First-principles data

lead tin selenide (Pb4SnSe5) [I4/mmm], -1.6% [001] uniaxial strain
functional: DFT-PBE
unit-cell edge length a: 4.383 Å
lattice parameter c: 30.45 Å
crystallographic density D_x: 7.621 g/cm³
mean nearest-neighbour (NN) spacing: 3.026 Å
shortest Se–neighbor distance in the first coordination shell: 2.990 Å
maximum first-shell Se–neighbour separation r_max: 3.099 Å

Li2K2AsBr [R3m], at 1 GPa
functional: DFT-PBEsol
unit-cell edge length a: 4.983 Å
lattice parameter c: 25.61 Å
crystallographic density D_x: 2.233 g/cm³
mean nearest-neighbour (NN) spacing: 2.835 Å
shortest Br–neighbor distance in the first coordination shell: 3.105 Å
maximum first-shell Br–neighbour separation r_max: 3.257 Å

strontium titanium niobium oxide (Sr2TiNbO6) [P4/mmm], +1.2% [001] uniaxial strain
functional: DFT-PBEsol
unit-cell edge length a: 3.954 Å
lattice parameter c: 8.011 Å
crystallographic density D_x: 5.463 g/cm³
mean nearest-neighbour (NN) spacing: 2.130 Å
shortest Nb–neighbor distance in the first coordination shell: 1.977 Å
maximum first-shell Nb–neighbour separation r_max: 2.013 Å

zinc monoxide (ZnO)
functional: DFT-PBE
unit-cell edge length a: 3.287 Å
lattice parameter c: 5.306 Å
crystallographic density D_x: 5.444 g/cm³
mean nearest-neighbour (NN) spacing: 2.003 Å
observed: a = 3.249, c = 5.207 Å (wurtzite, 298 K, natural zincite), density 5.606 g/cm³ (zincite)